Simulation summary

Calculations on γ-MoNi₃ (r2SCAN structure, axes a < c < b) with DFT-PBEsol yield a ρλ along the a axis at constant λ of 20.0 ×10⁻¹⁶ Ω m², a resistivity–mean free path product for transport along b, constant-λ approximation of 4.83 ×10⁻¹⁶ Ω m², a resistivity–mean free path product for transport along c, constant-λ approximation of 29.0 ×10⁻¹⁶ Ω m² and a ratio λ/⟨σ⟩ of mean free path to direction-averaged conductivity (constant λ) of 10.3 ×10⁻¹⁶ Ω m². With r2SCAN with spin–orbit coupling, we obtain for SrCa₂In₂Ge (space group Cmcm, no. 63) (r2SCAN structure, axes a < b < c) a ρλ along the a axis at constant λ of 14.4 ×10⁻¹⁶ Ω m², a resistivity–mean free path product for transport along b, constant-λ approximation of 100 ×10⁻¹⁶ Ω m², a resistivity–mean free path product for transport along c, constant-λ approximation of 118 ×10⁻¹⁶ Ω m² and a ratio λ/⟨σ⟩ of mean free path to direction-averaged conductivity (constant λ) of 34.2 ×10⁻¹⁶ Ω m².